Simulation summary

Li3MgAu2 (space group P-3m1) | r2SCAN, intrinsic part, bands filled at 300 K | spin Hall conductivity in r2SCAN 222 ħ/e S/cm | spin Hall conductivity in r2SCAN with the spin along its own flow 61 ħ/e S/cm
Sc4Ir2In5 (space group Pbam) | r2SCAN, intrinsic part, bands filled at 300 K | spin Hall conductivity in r2SCAN 31 ħ/e S/cm | spin Hall conductivity in r2SCAN with the spin along its own flow 252 ħ/e S/cm
Ba (space group Im-3m) | r2SCAN, intrinsic part, bands filled at 300 K | spin Hall conductivity in r2SCAN 258 ħ/e S/cm | spin Hall conductivity in r2SCAN with the spin along its own flow 0 ħ/e S/cm
AuInTe2 (space group R-3m) | r2SCAN, intrinsic part, bands filled at 300 K | spin Hall conductivity in r2SCAN 41 ħ/e S/cm | spin Hall conductivity in r2SCAN with the spin along its own flow 83 ħ/e S/cm
NbPd5Ag2 (space group I4/mmm) | r2SCAN, intrinsic part, bands filled at 300 K | spin Hall conductivity in r2SCAN 275 ħ/e S/cm
BaZnBiAs (space group I4/mmm) | r2SCAN, intrinsic part, bands filled at 300 K | spin Hall conductivity in r2SCAN -67 ħ/e S/cm | spin Hall conductivity in r2SCAN with the spin along its own flow 203 ħ/e S/cm
SbTe5 (space group P2/m) | r2SCAN, intrinsic part, bands filled at 300 K | spin Hall conductivity in r2SCAN 303 ħ/e S/cm | spin Hall conductivity in r2SCAN with the spin along its own flow 194 ħ/e S/cm
HfZrN2 (space group P63/mmc) | r2SCAN, intrinsic part, bands filled at 300 K | spin Hall conductivity in r2SCAN -11 ħ/e S/cm | spin Hall conductivity in r2SCAN with the spin along its own flow 22 ħ/e S/cm
NaZnAl (space group Imma) | r2SCAN, intrinsic part, bands filled at 300 K | spin Hall conductivity in r2SCAN 18 ħ/e S/cm
YSe3 (space group Cmcm) | r2SCAN, intrinsic part, bands filled at 300 K | spin Hall conductivity in r2SCAN 68 ħ/e S/cm | spin Hall conductivity in r2SCAN with the spin along its own flow 111 ħ/e S/cm